First-principles data

Al0.75Sc0.25N (wurtzite), Y content 8.33% of cation sites, cell and ions relaxed to zero stress, one Al32Sc12Y4N48 SQS cell, single ferroelectric domain
functional: GGA-PBEsol
remark: the same calculation in r2SCAN+rVV10 missed its lab check
piezoelectric strain constant d33: 23.9 pm/V
piezoelectric strain constant d31: -9.0 pm/V
piezoelectric strain constant d15: -3.4 pm/V
d33,f of a substrate-clamped film along the c axis: 12.61 pm/V

a-InGaZnO (In:Ga:Zn = 1:3:6), Zn atom (bonded to 4 O at 1.90 to 2.08 Å), defect-free, melt-quenched sample 2
functional: r²SCAN
remark: such values missed their lab check; a learned potential made the glass
⁶⁷Zn NMR quadrupolar coupling parameter C_Q: 20.4 MHz
ηQ: 0.08

4H-SiC, hydrogen at an interstitial site paired with boron at the silicon position, 4H polytype, charge -1, spin 1/2, on the hexagonal site of Si, about C3v symmetry, nucleus: Si with 4 C at 1.88 to 1.89 Å, 4.77 Å from the atom with the most spin, mean of 3 alike
functional: DD-PBE0 on HSE06 geometries
remark: the isotropic part lacks core polarization
²⁹Si Fermi contact term: -10.6 MHz
²⁹Si dipolar hyperfine coupling T (A∥ = a_iso + 2T): 0.09 MHz

Ge on Mo's site in free-standing monolayer 2H-MoS2
functional: r²SCAN+rVV10+SOC
remark: such values missed their lab check
(0/+1) level relative to the valence band maximum: 0.05 eV
(0/+1) level's depth below the conduction band minimum: 1.68 eV
vacuum-referenced (+1/0) charge transition level: -6.07 eV
(-1/0) level relative to the valence band maximum: 0.90 eV
(-1/0) level's depth below the conduction band minimum: 0.83 eV
vacuum-referenced (0/-1) charge transition level: -5.23 eV